DFT results

Q: What does r2SCAN meta-GGA give for MnGeO [Pmn21]?
A: The elastic constant C11 is 156 GPa, the elastic constant C12 is 43.3 GPa, the elastic constant C13 is 72.1 GPa, the elastic constant C22 is 170 GPa, the elastic constant C23 is 51.8 GPa and the elastic constant C33 is 174 GPa.

Q: What does r2SCAN meta-GGA give for AgAsOSe [P21]?
A: The elastic constant C46 is 4.3 GPa.

Q: What does r2SCAN meta-GGA give for TaMo7 [Immm]?
A: The elastic constant C44 is 158 GPa, the elastic constant C55 is 97.8 GPa and the elastic constant C66 is 102 GPa.

Q: What does r2SCAN meta-GGA give for Ba2Au2Al [C2/m]?
A: The elastic constant C11 is 30.6 GPa, the elastic constant C12 is 29.3 GPa, the elastic constant C13 is 25.1 GPa, the elastic constant C22 is 63.6 GPa, the elastic constant C23 is 21.9 GPa and the elastic constant C33 is 51.3 GPa.

Task: estimate the r2SCAN meta-GGA result for Ag4SF4 [C2/m].
Answer: elastic constant C44 5.6 GPa, elastic constant C55 17.2 GPa, elastic constant C66 7.2 GPa, elastic constant C15 0.6 GPa, elastic constant C25 -8.6 GPa and elastic constant C35 23.6 GPa

Q: What does r2SCAN meta-GGA give for HfNb8B12 [Immm]?
A: The elastic constant C44 is 241 GPa, the elastic constant C55 is 210 GPa and the elastic constant C66 is 255 GPa.

Task: estimate the r2SCAN meta-GGA result for ScHf4Ti [C2].
Answer: elastic constant C46 -0.9 GPa

Q: What does r2SCAN meta-GGA give for YPdSi2 [Pnma]?
A: The elastic constant C44 is 78.6 GPa, the elastic constant C55 is 71.4 GPa and the elastic constant C66 is 79.1 GPa.

Task: estimate the r2SCAN meta-GGA result for Sc2TaWC4 [P2/m].
Answer: elastic constant C44 201 GPa, elastic constant C55 200 GPa, elastic constant C66 204 GPa, elastic constant C15 -20.6 GPa, elastic constant C25 21.2 GPa and elastic constant C35 -0.8 GPa

Task: estimate the r2SCAN meta-GGA result for La7NiRh4 [Cm].
Answer: elastic constant C46 1.4 GPa

Q: What does r2SCAN meta-GGA give for Sr3Al2N4 [C2/c]?
A: The elastic constant C44 is 71.5 GPa, the elastic constant C55 is 58.8 GPa, the elastic constant C66 is 64.0 GPa, the elastic constant C15 is -27.3 GPa, the elastic constant C25 is 13.9 GPa and the elastic constant C35 is 12.0 GPa.

Task: estimate the r2SCAN+U result for MnFe(PO4)2 [P21/m].
Answer: elastic constant C11 126 GPa, elastic constant C12 10.7 GPa, elastic constant C13 39.3 GPa, elastic constant C22 172 GPa, elastic constant C23 -0.6 GPa and elastic constant C33 153 GPa